DFT results

Compound  Symmetry  Case  Functional  Distance from the Ru atom to its nearest neighbour, O (charge +5) [Å]  Displacement of the Ru atom from the lattice site (charge +5) [Å]  Distance from the Ru atom to its nearest neighbour, O (charge +4) [Å]  Displacement of the Ru atom from the lattice site (charge +4) [Å]  Distance from the Ru atom to its nearest neighbour, O (charge +3) [Å]  Displacement of the Ru atom from the lattice site (charge +3) [Å]
Aurivillius-phase SrBi2Ta2O9  Cmc21  Ru on Bi's site  hybrid DFT (HSE06)  1.65  0.64  1.64  0.61  1.62  0.59